Within ωB97M-V//r2SCAN+rVV10, the reaction O-[C4H12NSi]* + AlMe2(OiPr) → O-AlMe(OiPr)* + [C4H12NSi]Me (AlMe2(OiPr) = isopropoxodimethylaluminium) at a full inhibitor layer of bis(dimethylamino)dimethylsilane (bound by SiMe2(NMe2)2 + H* → SiC4H12N* + C2H7N; 2.1 per nm²), less one molecule per cell, on a-SiO$_{2}$ slab with 4.1 surface OH per nm² (1.45 nm² periodic slab model) (remark: not checked against measurements; one patch of a glass that a learned potential made; the reference layer relaxed to a lower form; the slab has a lower form) is found to have a transition-state energy (relative to the separated reactants) of 0.61 eV, an activation barrier (from the adsorbed state) of 2.19 eV, a reaction energy (from the separated reactants to the adsorbed products) of -1.29 eV and a reaction energy (from the separated reactants to the separated products) of -0.70 eV.

Within optB88-vdW//r2SCAN+rVV10, the reaction acetone → acetone* (bound by its C and its O) on a-Al$_{2}$O$_{3}$ slab with 7.2 surface OH per nm² (1.11 nm² periodic slab model) (remark: r2SCAN+rVV10 missed its lab check on barriers; a lower path may exist; one patch of a glass that a learned potential made; the slab has a lower form) is found to have a transition-state energy (relative to the separated reactants) of -0.02 eV.

Within optB88-vdW//r2SCAN+rVV10, the reaction N-H* + HfI4 → N-HfI3* + HI at a full inhibitor layer of acetylacetone (enol) (bound by Hacac + NH2* → C5H7O2* + NH3; 3.4 per nm²) on amorphous Si$_{3}$N$_{4}$, surface groups: 4.3 NH$_{2}$/nm² + 4.3 NH/nm² (1.16 nm² periodic slab model) (remark: not checked against measurements; from a constrained structure, not a true saddle; its edge-sharing tetrahedra may be unusually reactive; one patch of a glass that a learned potential made; other bonds change too; the slab has a lower form) is found to have a transition-state energy (relative to the separated reactants) of 4.04 eV, an activation barrier (from the adsorbed state) of 5.61 eV and a shift of the transition-state energy by the inhibitor (inhibited less uninhibited surface, each at its best site) of 5.37 eV.

The reaction Hf(NEtMe)4 → C12H31HfN4* + H* (by C-H scission; Hf(NEtMe)4 = tetrakis(ethylmethylamido)hafnium) at a full inhibitor layer of aniline (bound by aniline → C6H6N* + ½ H2; 1.9 per nm²) on bare Ru(0001) (1.57 nm² cell) was studied in rev-vdW-DF2//r2SCAN+rVV10 (remark: not checked against measurements), where its transition-state energy (relative to the separated reactants) equals -0.09 eV, its activation barrier (from the adsorbed state) equals 0.92 eV, its shift of the transition-state energy by the inhibitor (inhibited less uninhibited surface, each at its best site) equals 2.62 eV and its reaction energy (from the separated reactants to the adsorbed products) equals -0.67 eV.